First-principles data

- iron germanide Fe$_2$Ge, (110)-oriented film, approximately 11 Å thick, with Co on the outermost Fe sites: GGA-PBEsol average nearest-neighbour interatomic distance 2.411 Å, geometric thickness (center to center of the outermost atoms) 8.962 Å, distance from a substituted site to the nearest host atom in the film 2.360 Å
- Sc3AgIn2 (P4/mmm), (110) surface, 4.7 Å film: r²SCAN average nearest-neighbour interatomic distance 2.904 Å, extent of the slab's atomic coordinates along the surface normal 2.712 Å, minimum distance between any two atoms 2.769 Å